First-principles data

r²SCAN+rVV10 predicts that a (10-11)-oriented SiSF8 surface in R3 has a surface energy of 0.2 J/m².
DFT-r2SCAN gives the (-111) surface of SiTe2O8 in P-1 a surface energy of 1.1 J/m².
DFT-PBEsol predicts that a (112)-oriented Tc5Si3 surface in I4/mcm has a surface energy of 2.5 J/m².
DFT-r2SCAN predicts that the (10-1) surface of Hg2Ge2AsP3 in C2 has a surface energy of 0.6 J/m².
r²SCAN+rVV10 gives a (114)-oriented Li2BeSnTe4 surface in I-42m a surface energy of 0.5 J/m².
DFT-r2SCAN gives the (210) surface of GdYAl2O6 in Pmn21 a surface energy of 1.8 J/m².
r²SCAN+rVV10 predicts that a (100)-oriented BaAl2Sb4 surface in C2/m has a surface energy of 0.3 J/m².
r²SCAN+rVV10 gives a (20-1)-oriented Ga3AsS3 surface in Cm (remark: may be polar) a surface energy of 0.7 J/m².
DFT-r2SCAN predicts that a (110)-oriented tetragonal Fe3B surface in I-4 has a surface energy of 2.3 J/m².
r²SCAN+U predicts that a (10-13)-oriented Mn2Sb2O7 surface in P31 has a surface energy of 1.2 J/m².
DFT-r2SCAN gives a (110)-oriented AuO2 surface in P42/mnm a surface energy of 0.7 J/m².
DFT-r2SCAN predicts that the (114) surface of CdSiSb2 in I-42d (remark: may be polar) has a surface energy of 0.6 J/m².
DFT-r2SCAN gives the (310) surface of ScZr4Os5 in P4/m a surface energy of 2.6 J/m².
DFT-r2SCAN predicts that a (110)-oriented Pd5Cd2In2 surface in I4/mmm has a surface energy of 1.0 J/m².
r²SCAN+rVV10 predicts that a (11-20)-oriented ordered ZnTe0.5Se0.5 surface in R3m has a surface energy of 0.4 J/m².
r²SCAN+D4 gives a (1-20)-oriented C2H6B2F2 surface in P-1 a surface energy of 0.1 J/m².
r²SCAN+rVV10 predicts that the (001) surface of Cs3In2BiAs2 in Cmce has a surface energy of 0.2 J/m².
r²SCAN+rVV10 predicts that a (001)-oriented Al9Sb7Te3 surface in Cm (remark: may be polar) has a surface energy of 0.3 J/m².
DFT-r2SCAN gives a (20-23)-oriented ordered W0.5Mo1.5N3 surface in P63/mcm a surface energy of 2.5 J/m².
r²SCAN+rVV10 gives a (601)-oriented AlAs surface in Pbam a surface energy of 0.8 J/m².
r²SCAN+rVV10 gives a (010)-oriented ordered Hg0.25Zn0.75Se surface in Pmn21 a surface energy of 0.4 J/m².
r²SCAN+rVV10 gives a (10-10)-oriented Ni3Ti-type ZrPd3 surface a surface energy of 2.2 J/m².
DFT-PBEsol predicts that a (11-21)-oriented ThPt4Si surface in P6/mmm has a surface energy of 1.6 J/m².
DFT-r2SCAN gives a (011)-oriented AgGeSbSe3 surface in P21/c a surface energy of 0.2 J/m².
DFT-r2SCAN predicts that a (010)-oriented Hf8O15 surface in P1 has a surface energy of 1.4 J/m².
r²SCAN+rVV10 predicts that a (010)-oriented TlGeTe2 surface in P21/c has a surface energy of 0.2 J/m².
DFT-r2SCAN predicts that the (111) surface of cubic NiP2 in Pa-3 (no spin) has a surface energy of 1.4 J/m².
DFT-r2SCAN gives a (010)-oriented NaFeS2 surface in C2/c a surface energy of 0.2 J/m².
DFT-r2SCAN gives the (0001) surface of CoNi3P8 in R-3 (no spin) a surface energy of 1.4 J/m².
DFT-r2SCAN gives the (210) surface of HfSF in P213 a surface energy of 0.1 J/m².
r²SCAN+U predicts that a (100)-oriented Ag2BiNi2V3O12 surface in I41/acd (remark: may be polar) has a surface energy of 0.9 J/m².
DFT-r2SCAN gives the (110) surface of Li2CuBi in F-43m a surface energy of 0.5 J/m².